Relaxed structures from a DFT study of the reaction O-H* + O-Sn(NMe2)3* → (O)2Sn(NMe2)2* + HNMe2 (later ligand exchange; following O-H* + Sn(NMe2)4 → O-Sn(NMe2)3* + HNMe2; the grafted Sn is bonded to two O of the surface) on hydroxylated monoclinic HfO2(-111), with 2.3 terminal OH and 2.3 bridging OH per nm²

They can include metastable forms and reference structures, such as a clean host or a free molecule. Learned potentials proposed many of the starting structures, and made any amorphous part.

A slab (C6H29Hf36N3O78Sn), relaxed in r2SCAN+rVV10 with the first 45 atoms held:
153
Lattice="11.8704 0 0 -4.9449 11.0328 0 0 0 27.5" pbc="T T F"
H 5.751 0.775 6.004
H 0.148 4.439 6
H 6.411 8.122 6.001
O 6.536 0.742 6.556
O 0.933 4.409 6.553
O 7.196 8.091 6.554
H 7.313 2.317 6.789
H 1.708 5.995 6.787
H -3.897 9.674 6.787
O 7.827 3.063 7.194
O 2.221 6.74 7.193
O -3.384 10.418 7.194
O 10.59 0.437 7.717
O 4.985 4.115 7.717
O -0.62 7.793 7.717
O 4.18 0.523 7.891
O -1.425 4.201 7.891
O 4.84 7.878 7.891
O 1.743 1.992 8.309
Hf 9.5 2.307 8.263
O 8.008 5.67 8.308
Hf 3.895 5.984 8.263
O 2.403 9.348 8.307
Hf -1.71 9.662 8.263
Hf 6.26 0.164 8.485
O 8.253 0.694 8.528
Hf 3.756 2.563 8.468
Hf 0.655 3.841 8.484
O 2.648 4.372 8.528
Hf -1.849 6.241 8.467
Hf 6.92 7.519 8.484
O -2.957 8.05 8.527
Hf 4.416 9.918 8.467
Hf 0.508 0.409 8.787
Hf 6.774 4.087 8.787
Hf 1.168 7.764 8.787
O 5.817 2.115 9.188
O 0.213 5.793 9.187
O 6.478 9.47 9.187
O -0.555 2.245 9.378
O 5.71 5.923 9.378
O 0.105 9.6 9.378
O 8.502 3.201 9.728
O 2.897 6.879 9.728
O -2.708 10.556 9.728
O 3.697 2.755 10.43
O -1.907 6.452 10.44
O 4.361 10.118 10.433
O 6.608 0.146 10.789
O 1.006 3.827 10.787
O 7.284 7.504 10.801
O 0.205 0.293 10.938
O 6.473 3.979 10.936
O 0.866 7.661 10.947
Hf 5.495 1.972 11.288
Hf -0.127 5.668 11.316
Hf 6.157 9.329 11.293
Hf -0.269 2.276 11.532
Hf 6.001 5.961 11.539
O 4.223 0.413 11.627
O -1.385 4.086 11.606
O 4.885 7.771 11.609
Hf 0.386 9.637 11.598
O 9.623 1.678 11.667
Hf 8.512 3.49 11.748
O 4.018 5.364 11.664
Hf 2.903 7.18 11.745
O -1.584 9.032 11.695
Hf -2.689 10.842 11.753
Hf 8.359 0.12 11.976
Hf 2.757 3.804 11.959
Hf -2.82 7.453 12.021
O 1.772 1.783 12.346
O 8.037 5.467 12.362
O 2.426 9.16 12.355
O 7.227 1.946 12.504
O 1.631 5.636 12.505
O -3.966 9.305 12.518
O 4.564 3.016 12.826
O 5.207 10.361 12.838
O -1.056 6.646 12.886
O -0.278 2.544 13.561
O 5.982 6.213 13.57
O 0.355 9.891 13.634
O 8.798 3.493 13.901
O 3.209 7.203 13.901
O 2.423 3.677 14.036
O -2.394 10.883 13.972
O -3.166 7.329 14.128
O 3.091 11.026 14.077
Hf 1.467 1.691 14.48
Hf 7.733 5.351 14.493
Hf 2.105 9.042 14.49
O 6.242 8.751 14.714
O 5.596 1.416 14.799
Hf 7.59 1.928 14.8
Hf 4.504 3.25 14.775
O 0.004 5.048 14.809
Hf 1.992 5.598 14.77
Hf -3.659 9.291 14.768
Hf 5.136 10.567 14.798
Hf -1.098 6.834 14.944
O 0.223 0.103 14.981
Hf -1.267 3.439 15.032
O 6.516 3.782 15.009
Hf 4.994 7.154 15.022
O 0.928 7.43 14.996
Hf -0.627 10.906 15.19
O 9.664 1.563 15.42
O 4.065 5.261 15.399
O 3.258 1.763 15.514
O 9.497 5.259 15.55
O -1.537 8.917 15.455
O 3.921 9.017 15.568
O 0.416 2.682 16.091
O 6.684 6.407 16.099
O 1.16 10.079 16.088
H 0.957 3.435 16.464
H 7.196 7.165 16.473
H 1.683 10.822 16.487
O 1.791 4.871 16.694
O -3.839 8.753 16.718
O 7.347 1.354 16.751
H 2.64 4.787 17.137
H 8.174 1.311 17.239
H 1.59 0.401 17.251
N -0.909 7.022 17.381
H 0.816 8.265 17.405
N -1.338 10.766 17.517
Sn -2.096 8.77 17.624
H 2.711 1.627 17.843
H 1.104 6.566 17.823
C 2.444 0.572 17.908
H -2.448 5.661 17.902
C 0.416 7.404 17.938
H -0.793 5.025 18.03
H 5.106 1.043 18.241
C -1.427 5.906 18.191
H 0.559 10.366 18.397
C 4.693 0.055 18.469
H 2.135 0.333 18.932
H 0.336 7.639 19.008
H 7.213 8.185 19.022
H -1.401 6.143 19.26
H 4.312 0.074 19.495
N -2.71 8.717 19.584
C 7.889 8.083 19.871
H 7.986 7.01 20.11
H -0.827 9.059 20.465
C -1.79 8.599 20.693
H 7.417 8.565 20.739
H -1.597 7.555 20.995
H -2.196 9.111 21.578

A slab (C6H29Hf36N3O78Sn), relaxed in r2SCAN+rVV10 with the first 45 atoms held:
153
Lattice="11.8704 0 0 -4.9449 11.0328 0 0 0 27.5" pbc="T T F"
H 5.751 0.775 6.004
H 0.148 4.439 6
H 6.411 8.122 6.001
O 6.536 0.742 6.556
O 0.933 4.409 6.553
O 7.196 8.091 6.554
H 7.313 2.317 6.789
H 1.708 5.995 6.787
H -3.897 9.674 6.787
O 7.827 3.063 7.194
O 2.221 6.74 7.193
O -3.384 10.418 7.194
O 10.59 0.437 7.717
O 4.985 4.115 7.717
O -0.62 7.793 7.717
O 4.18 0.523 7.891
O -1.425 4.201 7.891
O 4.84 7.878 7.891
O 1.743 1.992 8.309
Hf 9.5 2.307 8.263
O 8.008 5.67 8.308
Hf 3.895 5.984 8.263
O 2.403 9.348 8.307
Hf -1.71 9.662 8.263
Hf 6.26 0.164 8.485
O 8.253 0.694 8.528
Hf 3.756 2.563 8.468
Hf 0.655 3.841 8.484
O 2.648 4.372 8.528
Hf -1.849 6.241 8.467
Hf 6.92 7.519 8.484
O -2.957 8.05 8.527
Hf 4.416 9.918 8.467
Hf 0.508 0.409 8.787
Hf 6.774 4.087 8.787
Hf 1.168 7.764 8.787
O 5.817 2.115 9.188
O 0.213 5.793 9.187
O 6.478 9.47 9.187
O -0.555 2.245 9.378
O 5.71 5.923 9.378
O 0.105 9.6 9.378
O 8.502 3.201 9.728
O 2.897 6.879 9.728
O -2.708 10.556 9.728
O 3.697 2.755 10.43
O -1.906 6.452 10.44
O 4.36 10.118 10.432
O 6.608 0.146 10.79
O 1.006 3.827 10.788
O 7.284 7.504 10.8
O 0.206 0.294 10.938
O 6.473 3.979 10.936
O 0.865 7.66 10.948
Hf 5.494 1.972 11.288
Hf -0.126 5.667 11.315
Hf 6.157 9.329 11.293
Hf -0.269 2.276 11.533
Hf 6.001 5.96 11.539
O 4.223 0.413 11.627
O -1.385 4.086 11.606
O 4.885 7.771 11.609
Hf 0.385 9.637 11.598
O 9.623 1.679 11.668
Hf 8.511 3.491 11.748
O 4.018 5.364 11.664
Hf 2.903 7.18 11.744
O -1.584 9.031 11.695
Hf -2.688 10.843 11.753
Hf 8.359 0.12 11.975
Hf 2.757 3.803 11.96
Hf -2.821 7.453 12.019
O 1.771 1.783 12.347
O 8.037 5.467 12.361
O 2.427 9.16 12.354
O 7.227 1.947 12.504
O 1.63 5.635 12.506
O -3.966 9.306 12.515
O 4.563 3.015 12.827
O 5.207 10.363 12.836
O -1.056 6.645 12.888
O -0.279 2.545 13.563
O 5.982 6.211 13.57
O 0.354 9.889 13.634
O 8.799 3.495 13.903
O 3.209 7.202 13.9
O 2.423 3.676 14.037
O -2.393 10.883 13.973
O -3.167 7.328 14.125
O 3.091 11.027 14.076
Hf 1.467 1.691 14.481
Hf 7.733 5.352 14.495
Hf 2.105 9.042 14.488
O 6.24 8.751 14.705
O 5.594 1.415 14.799
Hf 7.59 1.928 14.8
Hf 4.503 3.248 14.776
O 0.003 5.048 14.814
Hf 1.993 5.597 14.77
Hf -3.659 9.291 14.76
Hf 5.135 10.566 14.797
Hf -1.098 6.836 14.941
O 0.223 0.103 14.981
Hf -1.267 3.44 15.035
O 6.515 3.781 15.008
Hf 4.995 7.155 15.02
O 0.929 7.43 14.995
Hf -0.626 10.905 15.194
O 9.663 1.564 15.421
O 4.065 5.261 15.398
O 3.256 1.761 15.52
O -1.539 8.911 15.455
O 9.498 5.264 15.555
O 3.922 9.017 15.567
O 0.417 2.68 16.094
O 6.682 6.407 16.097
O 1.166 10.083 16.083
H 0.958 3.434 16.465
H 7.193 7.163 16.476
H 1.688 10.829 16.481
O 1.793 4.871 16.694
O -3.846 8.752 16.705
O 7.343 1.352 16.75
H 2.642 4.789 17.138
H 8.169 1.31 17.241
H 1.611 0.402 17.283
N -0.899 7.042 17.411
H 0.809 8.307 17.389
N -1.316 10.756 17.518
Sn -2.111 8.759 17.625
H 1.134 6.603 17.761
C 2.475 0.56 17.932
H 2.741 1.616 17.883
H -2.392 5.636 17.946
C 0.442 7.431 17.921
H -0.716 5.041 18.015
C -1.371 5.899 18.213
H 5.095 1.008 18.347
H 0.59 10.333 18.361
C -0.236 11.026 18.493
H 2.178 0.315 18.96
H 0.408 7.643 18.997
H 7.102 8.934 18.954
H -1.33 6.116 19.286
N -2.789 8.59 19.546
H -0.614 10.947 19.518
C 7.712 8.936 19.858
H -4.247 9.93 20.33
H -0.9 8.402 20.456
H 7.284 8.207 20.561
C -1.936 8.633 20.71
H -1.943 9.619 21.208
H -2.262 7.897 21.46

A slab (C6H29Hf36N3O78Sn), relaxed in r2SCAN+rVV10 with the first 45 atoms held:
153
Lattice="11.8704 0 0 -4.9449 11.0328 0 0 0 27.5" pbc="T T F"
H 5.751 0.775 6.004
H 0.148 4.439 6
H 6.411 8.122 6.001
O 6.536 0.742 6.556
O 0.933 4.409 6.553
O 7.196 8.091 6.554
H 7.313 2.317 6.789
H 1.708 5.995 6.787
H -3.897 9.674 6.787
O 7.827 3.063 7.194
O 2.221 6.74 7.193
O -3.384 10.418 7.194
O 10.59 0.437 7.717
O 4.985 4.115 7.717
O -0.62 7.793 7.717
O 4.18 0.523 7.891
O -1.425 4.201 7.891
O 4.84 7.878 7.891
O 1.743 1.992 8.309
Hf 9.5 2.307 8.263
O 8.008 5.67 8.308
Hf 3.895 5.984 8.263
O 2.403 9.348 8.307
Hf -1.71 9.662 8.263
Hf 6.26 0.164 8.485
O 8.253 0.694 8.528
Hf 3.756 2.563 8.468
Hf 0.655 3.841 8.484
O 2.648 4.372 8.528
Hf -1.849 6.241 8.467
Hf 6.92 7.519 8.484
O -2.957 8.05 8.527
Hf 4.416 9.918 8.467
Hf 0.508 0.409 8.787
Hf 6.774 4.087 8.787
Hf 1.168 7.764 8.787
O 5.817 2.115 9.188
O 0.213 5.793 9.187
O 6.478 9.47 9.187
O -0.555 2.245 9.378
O 5.71 5.923 9.378
O 0.105 9.6 9.378
O 8.502 3.201 9.728
O 2.897 6.879 9.728
O -2.708 10.556 9.728
O 3.698 2.753 10.429
O -1.906 6.455 10.44
O 4.36 10.123 10.434
O 6.61 0.144 10.791
O 1.006 3.826 10.785
O 7.284 7.506 10.8
O 0.204 0.293 10.939
O 6.473 3.98 10.936
O 0.866 7.662 10.947
Hf 5.498 1.97 11.286
Hf -0.127 5.667 11.315
Hf 6.155 9.331 11.294
Hf -0.27 2.277 11.532
Hf 6.002 5.962 11.539
O 4.225 0.412 11.626
O -1.387 4.086 11.598
O 4.884 7.771 11.605
Hf 0.386 9.638 11.599
O 9.624 1.679 11.675
Hf 8.51 3.492 11.749
O 4.019 5.362 11.664
Hf 2.903 7.178 11.743
O -1.582 9.032 11.698
Hf -2.689 10.842 11.753
Hf 8.358 0.121 11.984
Hf 2.756 3.802 11.956
Hf -2.82 7.454 12.02
O 1.774 1.782 12.344
O 8.038 5.471 12.359
O 2.427 9.158 12.356
O 7.227 1.947 12.506
O 1.63 5.635 12.503
O -3.966 9.306 12.518
O 4.563 3.008 12.822
O 5.2 10.355 12.842
O -1.055 6.645 12.886
O -0.264 2.566 13.556
O 5.984 6.217 13.569
O 0.36 9.896 13.64
O 8.798 3.508 13.902
O 3.212 7.199 13.898
O 2.427 3.68 14.032
O -2.387 10.883 13.972
O -3.161 7.332 14.128
O 3.076 11.02 14.092
Hf 1.466 1.693 14.477
Hf 7.736 5.355 14.493
Hf 2.114 9.035 14.484
O 6.248 8.746 14.72
O 5.6 1.421 14.833
Hf 7.615 1.936 14.812
Hf 4.505 3.253 14.765
O 0.006 5.049 14.81
Hf 1.993 5.597 14.769
Hf -3.657 9.291 14.768
Hf 5.135 10.564 14.803
Hf -1.094 6.833 14.942
O 0.229 0.101 14.971
Hf -1.265 3.438 15.036
O 6.513 3.787 14.999
Hf 4.997 7.153 15.024
O 0.931 7.431 14.995
Hf -0.627 10.911 15.185
O 9.685 1.546 15.346
O 4.067 5.26 15.401
O 3.257 1.767 15.512
O -1.529 8.919 15.463
O 9.501 5.264 15.551
O 3.92 9.006 15.568
O 0.418 2.679 16.09
O 6.685 6.404 16.103
O 1.174 10.079 16.102
H 0.958 3.432 16.464
H 7.197 7.161 16.477
H 1.734 10.774 16.503
O 1.794 4.868 16.692
O -3.834 8.747 16.719
O 7.482 1.564 16.798
H 2.645 4.787 17.133
H 1.565 0.366 17.222
H 6.692 1.851 17.261
N -0.897 7.019 17.384
H 0.819 8.275 17.411
N -1.351 10.774 17.516
Sn -2.089 8.762 17.621
H 2.652 1.617 17.825
H 1.122 6.574 17.811
C 2.407 0.556 17.89
H -2.427 5.645 17.901
C 0.428 7.406 17.938
H -0.769 5.022 18.029
C -1.409 5.898 18.191
H 4.954 1.12 18.35
H 0.57 10.467 18.378
C 4.644 0.076 18.493
H 2.089 0.313 18.91
H 0.352 7.628 19.01
H 7.207 8.286 19.031
H -1.385 6.133 19.261
H 4.266 -0.001 19.518
N -2.691 8.73 19.587
C 7.882 8.15 19.877
H 7.934 7.073 20.11
H -0.793 8.985 20.466
C -1.775 8.567 20.694
H 7.436 8.649 20.749
H -1.627 7.515 20.992
H -2.157 9.095 21.58

A slab (C6H29Hf36N3O78Sn), relaxed in r2SCAN+rVV10 with the first 45 atoms held:
153
Lattice="11.8704 0 0 -4.9449 11.0328 0 0 0 27.5" pbc="T T F"
H 5.751 0.775 6.004
H 0.148 4.439 6
H 6.411 8.122 6.001
O 6.536 0.742 6.556
O 0.933 4.409 6.553
O 7.196 8.091 6.554
H 7.313 2.317 6.789
H 1.708 5.995 6.787
H -3.897 9.674 6.787
O 7.827 3.063 7.194
O 2.221 6.74 7.193
O -3.384 10.418 7.194
O 10.59 0.437 7.717
O 4.985 4.115 7.717
O -0.62 7.793 7.717
O 4.18 0.523 7.891
O -1.425 4.201 7.891
O 4.84 7.878 7.891
O 1.743 1.992 8.309
Hf 9.5 2.307 8.263
O 8.008 5.67 8.308
Hf 3.895 5.984 8.263
O 2.403 9.348 8.307
Hf -1.71 9.662 8.263
Hf 6.26 0.164 8.485
O 8.253 0.694 8.528
Hf 3.756 2.563 8.468
Hf 0.655 3.841 8.484
O 2.648 4.372 8.528
Hf -1.849 6.241 8.467
Hf 6.92 7.519 8.484
O -2.957 8.05 8.527
Hf 4.416 9.918 8.467
Hf 0.508 0.409 8.787
Hf 6.774 4.087 8.787
Hf 1.168 7.764 8.787
O 5.817 2.116 9.188
O 0.213 5.793 9.187
O 6.478 9.47 9.187
O -0.556 2.245 9.378
O 5.71 5.923 9.378
O 0.104 9.6 9.378
O 8.502 3.201 9.728
O 2.897 6.879 9.728
O -2.708 10.556 9.728
O 3.696 2.754 10.43
O -1.907 6.452 10.44
O 4.36 10.118 10.432
O 6.607 0.145 10.789
O 1.006 3.826 10.787
O 7.284 7.504 10.801
O 0.206 0.293 10.938
O 6.473 3.98 10.936
O 0.865 7.661 10.947
Hf 5.494 1.972 11.288
Hf -0.127 5.668 11.316
Hf 6.157 9.329 11.293
Hf -0.269 2.276 11.532
Hf 6.001 5.96 11.539
O 4.223 0.413 11.627
O -1.385 4.085 11.606
O 4.885 7.771 11.609
Hf 0.386 9.637 11.598
O 9.623 1.678 11.667
Hf 8.511 3.49 11.748
O 4.018 5.364 11.663
Hf 2.903 7.18 11.745
O -1.584 9.032 11.694
Hf -2.689 10.842 11.753
Hf 8.359 0.12 11.975
Hf 2.757 3.804 11.96
Hf -2.82 7.453 12.021
O 1.772 1.783 12.346
O 8.037 5.467 12.362
O 2.426 9.16 12.355
O 7.227 1.946 12.503
O 1.631 5.636 12.505
O -3.967 9.305 12.518
O 4.563 3.015 12.826
O 5.207 10.361 12.838
O -1.056 6.646 12.886
O -0.279 2.543 13.561
O 5.982 6.213 13.57
O 0.355 9.891 13.634
O 8.798 3.493 13.901
O 3.209 7.203 13.901
O 2.423 3.677 14.036
O -2.395 10.883 13.973
O -3.166 7.329 14.128
O 3.091 11.026 14.078
Hf 1.467 1.691 14.48
Hf 7.733 5.351 14.493
Hf 2.104 9.042 14.49
O 6.242 8.751 14.714
O 5.596 1.416 14.799
Hf 7.59 1.928 14.8
Hf 4.504 3.25 14.775
O 0.004 5.047 14.809
Hf 1.992 5.598 14.77
Hf -3.659 9.291 14.768
Hf 5.136 10.566 14.798
Hf -1.097 6.834 14.943
O 0.223 0.102 14.982
Hf -1.267 3.439 15.032
O 6.516 3.782 15.009
Hf 4.994 7.154 15.021
O 0.929 7.43 14.997
Hf -0.627 10.906 15.189
O 9.664 1.563 15.42
O 4.065 5.261 15.4
O 3.258 1.763 15.514
O -1.537 8.916 15.455
O 9.497 5.259 15.55
O 3.921 9.017 15.568
O 0.416 2.682 16.091
O 6.685 6.407 16.099
O 1.159 10.08 16.089
H 0.957 3.436 16.463
H 7.197 7.166 16.471
H 1.683 10.824 16.487
O 1.79 4.872 16.694
O -3.839 8.75 16.717
O 7.347 1.356 16.751
H 2.638 4.787 17.138
H 1.582 0.39 17.245
H 8.174 1.316 17.239
N -0.905 7.02 17.38
H 0.811 8.277 17.405
N -1.342 10.766 17.515
Sn -2.095 8.768 17.623
H 2.697 1.624 17.835
H 1.113 6.578 17.817
C 2.435 0.567 17.903
H -2.432 5.645 17.899
C 0.418 7.41 17.936
H -0.771 5.028 18.037
H 5.088 1.059 18.239
C -1.416 5.902 18.191
H 0.559 10.385 18.394
C 4.686 0.065 18.467
H 2.126 0.329 18.927
H 0.338 7.641 19.007
H 7.223 8.156 19.023
H -1.398 6.144 19.26
H 4.305 0.079 19.493
N -2.705 8.713 19.583
C 7.899 8.068 19.874
H 8.008 6.998 20.121
H -0.824 9.073 20.46
C -1.784 8.607 20.692
H 7.421 8.552 20.737
H -1.583 7.566 20.998
H -2.193 9.121 21.574

A slab (C4H22Hf36N2O78Sn), relaxed in r2SCAN+rVV10 with the first 45 atoms held:
143
Lattice="11.8704 0 0 -4.9449 11.0328 0 0 0 27.5" pbc="T T F"
H 5.751 0.775 6.004
H 0.148 4.439 6
H 6.411 8.122 6.001
O 6.536 0.742 6.556
O 0.933 4.409 6.553
O 7.196 8.091 6.554
H 7.313 2.317 6.789
H 1.708 5.995 6.787
H -3.897 9.674 6.787
O 7.827 3.063 7.194
O 2.221 6.74 7.193
O -3.384 10.418 7.194
O 10.59 0.437 7.717
O 4.985 4.115 7.717
O -0.62 7.793 7.717
O 4.18 0.523 7.891
O -1.425 4.201 7.891
O 4.84 7.878 7.891
O 1.743 1.992 8.309
Hf 9.5 2.307 8.263
O 8.008 5.67 8.308
Hf 3.895 5.984 8.263
O 2.403 9.348 8.307
Hf -1.71 9.662 8.263
Hf 6.26 0.164 8.485
O 8.253 0.694 8.528
Hf 3.756 2.563 8.468
Hf 0.655 3.841 8.484
O 2.648 4.372 8.528
Hf -1.849 6.241 8.467
Hf 6.92 7.519 8.484
O -2.957 8.05 8.527
Hf 4.416 9.918 8.467
Hf 0.508 0.409 8.787
Hf 6.774 4.087 8.787
Hf 1.168 7.764 8.787
O 5.817 2.116 9.188
O 0.213 5.793 9.187
O 6.478 9.47 9.187
O -0.556 2.245 9.378
O 5.71 5.923 9.378
O 0.104 9.6 9.378
O 8.502 3.201 9.728
O 2.897 6.879 9.728
O -2.708 10.556 9.728
O 3.713 2.778 10.436
O -1.897 6.462 10.428
O 4.356 10.13 10.433
O 6.623 0.171 10.8
O 1.016 3.816 10.795
O 7.279 7.523 10.784
O 0.206 0.302 10.949
O 6.467 3.971 10.945
O 0.858 7.657 10.944
Hf 5.5 1.98 11.29
Hf -0.104 5.647 11.285
Hf 6.148 9.335 11.277
Hf 5.989 5.967 11.532
O 4.217 0.418 11.555
Hf -0.286 2.279 11.592
O -1.384 4.084 11.551
O 4.873 7.768 11.577
Hf 0.398 9.646 11.571
O 9.61 1.672 11.695
Hf 8.523 3.505 11.732
O 4.025 5.347 11.708
O -1.572 9.041 11.728
Hf 2.894 7.189 11.772
Hf -2.684 10.865 11.763
Hf 8.348 0.098 12.011
Hf 2.754 3.79 11.977
Hf -2.834 7.474 11.974
O 8.035 5.496 12.311
O 1.767 1.793 12.368
O 2.404 9.154 12.361
O 1.618 5.625 12.509
O -3.978 9.32 12.517
O 7.235 1.965 12.573
O -1.061 6.619 12.842
O 5.186 10.309 12.836
O 4.547 2.917 12.871
O -0.286 2.571 13.618
O 6.003 6.28 13.552
O 0.389 10.061 13.585
O 8.884 3.583 13.833
O 3.215 7.164 13.913
O -2.384 10.893 13.973
O 2.437 3.686 14.06
O -3.148 7.367 14.072
O 3.053 11.019 14.113
Hf 7.765 5.409 14.438
Hf 1.454 1.7 14.502
Hf 2.052 9.109 14.606
Hf 7.71 2.037 14.744
Hf -3.655 9.32 14.722
Hf 4.526 3.275 14.806
O 6.523 3.855 14.814
O -0.017 5.015 14.849
Hf 1.983 5.584 14.781
Hf -1.062 6.797 14.815
O 6.28 8.722 14.769
Hf 5.132 10.509 14.788
O 0.236 0.085 14.996
Hf 4.983 7.141 15.024
O 0.911 7.401 14.96
O 9.717 1.434 15.197
O 5.759 1.529 15.184
Hf -1.366 3.428 15.193
Hf -0.474 10.951 15.187
O 4.082 5.248 15.442
O -1.504 8.904 15.394
O 3.289 1.766 15.519
O -2.367 5.385 15.559
O 3.922 8.976 15.586
O 6.701 6.368 16.103
O 1.024 9.959 16.069
O 0.403 2.664 16.153
O 8.599 3.045 16.462
H 0.936 3.421 16.51
H 7.206 7.115 16.486
O 1.793 4.922 16.733
H 8.148 3.815 16.823
O -3.771 8.793 16.774
H 2.661 4.838 17.14
H 1.56 0.347 17.435
Sn -1.922 8.823 17.361
N -0.866 7.089 17.643
H 0.929 8.203 17.623
N -1.342 10.804 17.633
H 2.677 1.64 17.864
C 2.439 0.589 18.034
H -2.512 5.827 18.025
H 1.089 6.48 18.009
H -0.913 5.085 18.19
C 0.482 7.372 18.174
H 0.656 10.503 18.242
H 5.009 1.127 18.375
C -1.496 5.993 18.381
C 4.74 0.074 18.518
H 2.194 0.444 19.092
H 0.459 7.603 19.247
H -1.5 6.165 19.464
H -0.462 10.967 19.574

A slab (C4H22Hf36N2O78Sn), relaxed in r2SCAN+rVV10 with the first 45 atoms held:
143
Lattice="11.8704 0 0 -4.9449 11.0328 0 0 0 27.5" pbc="T T F"
H 5.751 0.775 6.004
H 0.148 4.439 6
H 6.411 8.122 6.001
O 6.536 0.742 6.556
O 0.933 4.409 6.553
O 7.196 8.091 6.554
H 7.313 2.317 6.789
H 1.708 5.995 6.787
H -3.897 9.674 6.787
O 7.827 3.063 7.194
O 2.221 6.74 7.193
O -3.384 10.418 7.194
O 10.59 0.437 7.717
O 4.985 4.115 7.717
O -0.62 7.793 7.717
O 4.18 0.523 7.891
O -1.425 4.201 7.891
O 4.84 7.878 7.891
O 1.743 1.992 8.309
Hf 9.5 2.307 8.263
O 8.008 5.67 8.308
Hf 3.895 5.984 8.263
O 2.403 9.348 8.307
Hf -1.71 9.662 8.263
Hf 6.26 0.164 8.485
O 8.253 0.694 8.528
Hf 3.756 2.563 8.468
Hf 0.655 3.841 8.484
O 2.648 4.372 8.528
Hf -1.849 6.241 8.467
Hf 6.92 7.519 8.484
O -2.957 8.05 8.527
Hf 4.416 9.918 8.467
Hf 0.508 0.409 8.787
Hf 6.774 4.087 8.787
Hf 1.168 7.764 8.787
O 5.817 2.116 9.188
O 0.213 5.793 9.187
O 6.478 9.47 9.187
O -0.556 2.245 9.378
O 5.71 5.923 9.378
O 0.104 9.6 9.378
O 8.502 3.201 9.728
O 2.897 6.879 9.728
O -2.708 10.556 9.728
O 3.696 2.771 10.434
O -1.903 6.468 10.442
O 4.363 10.116 10.433
O 6.615 0.14 10.778
O 1.005 3.839 10.791
O 7.284 7.507 10.801
O 0.208 0.299 10.94
O 6.468 3.976 10.938
O 0.867 7.654 10.945
Hf 5.487 1.976 11.294
Hf -0.132 5.671 11.323
Hf 6.161 9.327 11.298
Hf -0.267 2.283 11.536
Hf 5.999 5.962 11.535
Hf 0.399 9.63 11.546
O 4.224 0.414 11.609
O -1.39 4.088 11.596
O 4.887 7.767 11.612
O 9.628 1.673 11.671
Hf 8.511 3.481 11.74
O 4.018 5.36 11.673
O -1.575 9.04 11.702
Hf -2.697 10.857 11.748
Hf 2.908 7.168 11.756
Hf 8.362 0.109 11.98
Hf 2.749 3.804 11.984
Hf -2.821 7.468 12.033
O 1.767 1.81 12.344
O 8.032 5.47 12.34
O 2.446 9.138 12.361
O 7.23 1.934 12.494
O 1.625 5.636 12.53
O -3.96 9.309 12.514
O 4.542 3.006 12.845
O 5.209 10.357 12.841
O -1.077 6.641 12.899
O -0.268 2.579 13.567
O 5.969 6.203 13.577
O 0.429 9.932 13.563
O 8.8 3.483 13.881
O 3.224 7.199 13.946
O -2.412 10.935 13.909
O 2.424 3.676 14.091
O 3.098 11.008 14.088
O -3.195 7.329 14.158
Hf 7.717 5.313 14.448
Hf 1.476 1.707 14.502
Hf 2.143 9.034 14.52
O 5.602 1.403 14.734
O 6.253 8.745 14.72
Hf 7.592 1.917 14.792
Hf 4.494 3.215 14.808
Hf 1.984 5.614 14.827
Hf -3.617 9.339 14.791
Hf 5.154 10.558 14.804
O -0.019 5.084 14.87
O 0.225 0.126 14.953
Hf -1.271 3.45 15.035
O 6.506 3.753 14.998
Hf -1.128 6.897 14.954
O 0.911 7.461 15.027
Hf -0.593 10.841 15.005
Hf 5.04 7.137 15.06
O -1.519 8.965 15.264
O 9.665 1.567 15.418
O 4.078 5.244 15.438
O 3.268 1.683 15.575
O 9.435 5.237 15.556
O 3.932 9.015 15.596
O 0.413 2.701 16.11
O 6.785 6.354 16.095
O 1.071 10.08 16.102
H 0.932 3.442 16.511
H 1.584 10.832 16.499
O 7.309 1.354 16.736
O 1.771 5.018 16.771
O -3.825 9.027 16.763
H 8.119 1.286 17.248
H 2.613 4.944 17.229
N -1.566 6.978 17.342
Sn 8.149 7.179 17.321
H -1.409 9.063 17.644
H -1.701 4.893 17.717
H 0.098 8.166 17.865
H -0.099 5.601 17.992
C -0.981 8.146 18.039
C -1.175 5.767 18.099
H 6.452 4.95 18.335
N 7.32 6.703 19.098
H -1.16 8.094 19.12
H -1.414 5.871 19.164
C 6.847 5.339 19.275
H 7.63 4.653 19.635
H 6.036 5.328 20.014
H -3.639 8.289 20.133
C 7.897 7.264 20.306
H 8.744 6.682 20.702
H 7.131 7.297 21.091
